DFT results

compound, space group, system, functional, remark, result
ScBiSb₂Se₃Te₃, Pm, -, PET-MAD-S 1.6+D3(BJ) (machine-learned potential), -, atomic volume 29.6 Å3/atom
GaS, -, "neutral vacant gallium site in a sheet, 36-atom simulation cell", r²SCAN+rVV10, -, theoretical largest gap near EF 1.920 eV; theoretical electronic gap between occupied and empty levels 0.000 eV
orthorhombic PtSi, Pnma, "(100) surface, 11.2 Å film", r2SCAN, -, specific surface energy 1.60 J m⁻²
2H ε-GaSe, -, "silicon substituting for gallium (site 1 of 2), 1/16 substitution", PBE+D3(BJ), doubtful, total spin moment per cell 0.186 μ_B; maximum site-projected spin moment 0.015 μ_B
alpha-BeBr₂, -, "neutral vacant bromine site, 30-atom simulation cell", HSE06@PBE, -, theoretical largest gap near EF 2.518 eV; theoretical electronic gap between occupied and empty levels 2.518 eV; total spin moment per cell 1 μ_B; maximum site-projected spin moment 0.073 μ_B
Bi₂Sb₂S₃Te₃, -, "titanium substituting for antimony (6-fold site) in a sheet, 1/4 substitution", PBE, -, maximum site-projected spin moment 0.620 μ_B
monoclinic NaOH, P2₁/m, "neutral vacant sodium site, 24-atom simulation cell", TPSS, -, total spin moment per cell 1 μ_B; maximum site-projected spin moment 0.152 μ_B
rammelsbergite (NiAs2), Pnnm, "Mn substituting for Ni, 25% Mn", PBE, -, average DOS within approximately ±0.4 eV of the Fermi level 0.342 states/eV per atom